Calculated properties

InAsO3 [R3m, no. 160] | MACE-MPA-0 (machine-learned potential) | softest optical mode frequency at q = 0 (negative if unstable): 122.3 cm-1
Rb2PbCd2Te4 [C2/m, no. 12], in the unit cell of Rb2PbCd2Se4 | HLE17 | computed energy gap: 1.54 eV
Cs5AuI4 [I4/mmm, no. 139] | PET-OMat-S (machine-learned potential) | K_0: 8 GPa
SnSi2Ge3 [I-4m2, no. 119] | r2SCAN meta-GGA | formation energy: 0.07 eV per atom
Sc2InN3 [Immm, no. 71], (010)-plane biaxial strain: -0.8% | r2SCAN meta-GGA | mean atomic volume: 11.8 Å³/atom
ZrNb2MoS8 [P3m1, no. 156] | rVV10 | c33: 52.15 GPa | c44: 5.82 GPa | maximum site-projected spin moment: 0.336 μB | ν (Hill average): 0.308
silver indium telluride [R3m, no. 160] | HSE06 hybrid DFT (remark: doubtful: it includes the strain energy of another functional's geometry) | ΔE relative to I-42d: 70.40 meV per atom
KCl2 [I4/mmm, no. 139], in the unit cell of RbCl2 | PBEsol+D3(BJ) (remark: without LO-TO splitting) | highest optical phonon frequency at Γ: 367 cm-1